Calculated properties

MAX-phase Ta₂GaC by r2SCAN -> cell parameter a 3.110 Å, c-axis length 13.56 Å, ρ 12.97 g/cm^3, average nearest-neighbor distance 2.336 Å; vs measured: a = 3.1, c = 13.57 Å (MAX phase), density 13.05 g/cm³ (theoretical density from lattice parameters)
beryllium cadmium mercury telluride (BeCdHgTe₃) in Cm by TASK -> conduction-band effective mass 0.14 m_0
intermetallic Ta₃Co₇MoAl in P3m1 by HSE06 -> computed band gap 0.00 eV
Cs2TiF2Br4 in C2/m by PET-MAD-S 1.6 (machine-learned potential) -> atomic volume 32.2 Å3/atom